bare Ru(0001) versus amorphous HfO2 with 6.7 OH per nm², initial uptake of tricarbonyl(trimethylenemethane)ruthenium after the inhibitor (dimethylamino)trimethylsilane (100 Pa; a layer with a one-molecule gap in each cell wherever it stays), precursor at 10 Pa / transition-state theory on rev-vdW-DF2//r2SCAN+rVV10 (no better than guessing on published processes) (remark: this method missed its lab check on sticking probabilities; first steps on ideal surfaces, not a film's selectivity; one patch of a glass that a learned potential made; this approach missed its lab check on selectivity; uptake on HfO2 is rough; uptake on Ru(0001) may be too high) / log10 of the uptake rate on Ru(0001) over that on HfO2 (150 °C): 21.5 / log10 of the uptake rate on Ru(0001) over that on HfO2 (250 °C): 18.3